Simulation summary

Ca2CoO3 (Immm) by HSE06 (remark: without LO-TO splitting) -> highest Γ-point phonon frequency 734 cm⁻¹
InAg8Au2Sb (#12), at p = 2.5 GPa by PET-MAD-S 1.6 (machine-learned potential) (remark: without LO-TO splitting) -> highest Γ-point phonon frequency 160 cm⁻¹
GaCuV2 (#123) by PET-OMat-S (machine-learned potential) (remark: without LO-TO splitting) -> highest Γ-point phonon frequency 281 cm⁻¹
AgNa2PO4 (#121) by MACE-MPA-0 (machine-learned potential) (remark: without LO-TO splitting) -> highest Γ-point phonon frequency 923 cm⁻¹
InGa3P2Sb2 (Amm2) by HSE06 (remark: without LO-TO splitting) -> highest Γ-point phonon frequency 327 cm⁻¹
AgPdSr2N (#123) by PET-OMAD-S (machine-learned potential) (remark: without LO-TO splitting) -> highest Γ-point phonon frequency 653 cm⁻¹
Rb3KH4Po4 (#44) by PBEsol (remark: without LO-TO splitting) -> highest Γ-point phonon frequency 3962 cm⁻¹
CuAu2 (C2/m), on the lattice of PdAu2 by PBEsol (remark: without LO-TO splitting) -> highest Γ-point phonon frequency 152 cm⁻¹
ZnMgRbBO3Br2 (#146), using the KMgZnBO3Br2 cell parameters by r²SCAN (remark: without LO-TO splitting) -> highest Γ-point phonon frequency 1277 cm⁻¹
InFe2Mn (#225) by LDA (remark: not the ground state; doubtful; without LO-TO splitting) -> highest Γ-point phonon frequency 271 cm⁻¹
ordered In0.25Ga0.75P (#156) by PBEsol (remark: without LO-TO splitting) -> highest Γ-point phonon frequency 377 cm⁻¹
CaMgPCl (R-3m) by PET-OMAD-S+D3(BJ) (machine-learned potential) (remark: without LO-TO splitting) -> highest Γ-point phonon frequency 347 cm⁻¹
WTa4 (#166) by r²SCAN (remark: without LO-TO splitting) -> highest Γ-point phonon frequency 175 cm⁻¹
AlGa3N2P2 (#35) by PBEsol (remark: without LO-TO splitting) -> highest Γ-point phonon frequency 548 cm⁻¹
CdAgAsO4 (#82) by PBEsol (remark: without LO-TO splitting) -> highest Γ-point phonon frequency 778 cm⁻¹
cubic ReO3, at p = 3 GPa by HSEsol (remark: without LO-TO splitting) -> highest Γ-point phonon frequency 762 cm⁻¹
Cd5S3Te2 (I-4m2) by rev-vdW-DF2 (remark: without LO-TO splitting) -> highest Γ-point phonon frequency 255 cm⁻¹
GeHf2SiSb2 (#115) by PBEsol (remark: without LO-TO splitting) -> highest Γ-point phonon frequency 279 cm⁻¹
AuY2O2 (#139) by MACE-MPA-0 (machine-learned potential) (remark: without LO-TO splitting) -> highest Γ-point phonon frequency 473 cm⁻¹
ZnSbP (#156), using the HgSbP cell parameters by r2SCAN+rVV10 (remark: without LO-TO splitting) -> highest Γ-point phonon frequency 254 cm⁻¹
InAu2LaO4 (#164) by HSE06 (remark: without LO-TO splitting) -> highest Γ-point phonon frequency 670 cm⁻¹
ZnCoTi (#63), using the ZrCoZn cell parameters by r²SCAN (remark: without LO-TO splitting) -> highest Γ-point phonon frequency 245 cm⁻¹
Al3In3NP5 (#156), at p = 4.5 GPa by PET-OMat-S (machine-learned potential) (remark: without LO-TO splitting) -> highest Γ-point phonon frequency 523 cm⁻¹
Zn3Be2Se3Te2 (#160) by HSE06 (remark: without LO-TO splitting) -> highest Γ-point phonon frequency 534 cm⁻¹